Ge3 O8 Sn1 (#5)
functional: HSE06
lattice parameter a: 7.288 Å
unit cell dimension b: 7.283 Å
unit cell dimension c: 7.502 Å

Na1 S1 Se1 Y1 (#160)
functional: HSE06
lattice parameter a: 4.046 Å
unit cell dimension c: 20.43 Å
density: 3.834 g/cm^3
nearest-neighbor distance averaged over all atoms: 2.833 Å
minimum distance between any two atoms: 2.756 Å